DFT results

According to r²SCAN, interstitial H next to interstitial O in alpha-quartz SiO2 [P3221] (charge +1, C1 symmetry) has a H···A distance (A = nearest acceptor faced by the defect H, here O) of 1.631 Å, a length of the defect's O-H bond of 1.001 Å and a total spin magnetic moment of 0 μB.

At the r²SCAN level, nitrogen substituting for oxygen neighboring a hydrogen interstitial (N_{O}–H_{i}) in m-hafnium oxide (net charge 0, oxygen site of coordination number 3, defect symmetry C1) shows a H···A distance (A = nearest acceptor faced by the defect H, here O) of 2.137 Å, a length of the defect's N-H bond of 1.024 Å and a total spin magnetic moment of 0 μB.